Ir₂Cu (#140) | DFT-PBE | density of states within about 0.2 eV of the Fermi level 1.472 states/eV per atom
SrSbP (P4/nmm) | DFT-r2SCAN (remark: doubtful: the k-mesh, or the interpolation on it, may be too coarse) | density of states within about 0.2 eV of the Fermi level 0.086 states/eV per atom
Ni3Sn (Fm-3m) | PW91 | density of states within about 0.2 eV of the Fermi level 0.673 states/eV per atom | mean Fermi velocity 4.861 10⁵ m/s
VPd₃Ni₂SiGe₂ (#6), +1.2% biaxial strain in the (001) plane | revPBE | density of states within about 0.2 eV of the Fermi level 0.635 states/eV per atom | spin polarisation near the Fermi level -14.79 % | largest spin moment on one atom 1.319 μB
TiTa3Nb2C3 (Cm), +2% biaxial strain in the (001) plane, other dimensions held | DFT-PBEsol | density of states within about 0.2 eV of the Fermi level 0.384 states/eV per atom | energy relative to the unstrained cell 18.29 meV/atom | mean in-plane stress, positive in tension 10.44 GPa
HfTaC₂ (#166), +2.4% uniaxial strain along [1-100], other dimensions held | DFT-PBEsol | density of states within about 0.2 eV of the Fermi level 0.282 states/eV per atom | mean Fermi velocity 7.312 10⁵ m/s
hcp yttrium, +1.5% uniaxial strain along [11-20] | DFT-PBEsol | density of states within about 0.2 eV of the Fermi level 1.925 states/eV per atom | mean Fermi velocity 2.639 10⁵ m/s | energy relative to the unstrained cell 1.197 meV/atom | uniaxial stress, positive in tension 0.930 GPa
NaMoO₃ (#167) | PW91 | density of states within about 0.2 eV of the Fermi level 0.218 states/eV per atom
Na₄CaCS (#187) | DFT-PBEsol (remark: doubtful) | density of states within about 0.2 eV of the Fermi level 0.123 states/eV per atom
L12 YIn₃ | DFT-PBE | density of states within about 0.2 eV of the Fermi level 0.464 states/eV per atom | shear modulus (Hill average) 25.18 GPa | Young's modulus (Hill average) 65.38 GPa | elastic constant C11 85.21 GPa | elastic constant C12 38.32 GPa | elastic constant C44 26.41 GPa
MnTe (P63/mmc) | DFT-PBEsol (remark: doubtful) | density of states within about 0.2 eV of the Fermi level 0.378 states/eV per atom
Al₃Ge₂ (#127) | DFT-PBE (remark: doubtful) | density of states within about 0.2 eV of the Fermi level 0.447 states/eV per atom